| crystal | space group | method | calculated VBM–CBM gap [eV] |
|---|---|---|---|
| Ga2SiTe | I-42d | TM | 0.79 |